Calculated properties

La2PtO2 (space group I4/mmm) | SevenNet-l3i5 (machine-learned potential) | lowest optical phonon frequency at Γ (imaginary shown as negative) 22.85 cm-1
monoclinic Ca₄H₆BrCl (space group C2/m), ε_biax = -0.75% in the (010) plane | r2SCAN+D3(BJ) | lowest optical phonon frequency at Γ (imaginary shown as negative) 103.7 cm-1 | relative permittivity ε_r (electronic contribution, averaged over directions) 4.355 | orientationally averaged refractive index in the long-wavelength limit 2.087
tetragonal ZnIn₂Se₄ (zinc indium selenide) (space group P4̄2m), ε_biax = +2% in the (001) plane | PET-OMat-S (machine-learned potential) | lowest optical phonon frequency at Γ (imaginary shown as negative) 58.96 cm-1
trigonal AlGa₂NAs₂ (space group P3m1) | PBEsol | lowest optical phonon frequency at Γ (imaginary shown as negative) 55.95 cm-1
rhombohedral Sc₃S₂ (space group R3̄m) | LDA | lowest optical phonon frequency at Γ (imaginary shown as negative) 137.0 cm-1
In7P6Sb (space group R3m) | r2SCAN | lowest optical phonon frequency at Γ (imaginary shown as negative) 26.00 cm-1
AlNb2Mo3 (space group Cmmm) | PBEsol | lowest optical phonon frequency at Γ (imaginary shown as negative) 120.0 cm-1
rhombohedral Ba₄N₂HI (space group R3̄m), +0.75% uniaxial strain parallel to [0001] | PBEsol | lowest optical phonon frequency at Γ (imaginary shown as negative) 21.01 cm-1
rhombohedral NbTi₃C₂ (space group R3̄m) | MACE-MPA-0 (machine-learned potential) | lowest optical phonon frequency at Γ (imaginary shown as negative) 165.1 cm-1
SrNbNO2 (space group P4mm) | PET-OMAD-S (machine-learned potential) | lowest optical phonon frequency at Γ (imaginary shown as negative) 131.4 cm-1
TaPt2Ni (space group I4/mmm) | EAM (force field) (remark: doubtful: it relaxed to a cell whose proportions differ from the given one's by over 8%) | lowest optical phonon frequency at Γ (imaginary shown as negative) 95.07 cm-1
tetragonal Al₂SiTe (space group I4̄2d) | r2SCAN | lowest optical phonon frequency at Γ (imaginary shown as negative) 81.06 cm-1 | average lattice thermal conductivity at room temperature 15.61 W/m·K | κ_L (⊥ c, 300 K) 15.66 W/m·K | c-axis component of the lattice thermal conductivity tensor at room temperature 15.51 W/m·K | directionally averaged lattice thermal conductivity at room temperature without isotope scattering 16.41 W/m·K
Cr4N (space group Cmmm), at 7.5 GPa | HSE06 | lowest optical phonon frequency at Γ (imaginary shown as negative) -187.0 cm-1
GaAl4N2As3 (space group I-4m2), on the lattice of GaAl4N2P3 | PET-OMat-S (machine-learned potential) | lowest optical phonon frequency at Γ (imaginary shown as negative) 67.30 cm-1
cubic CdNiRhSc (space group F4̄3m) | HISS | lowest optical phonon frequency at Γ (imaginary shown as negative) 153.0 cm-1
MgCd2Zn2Te5 (space group R3m) | HSE06 | lowest optical phonon frequency at Γ (imaginary shown as negative) 23.74 cm-1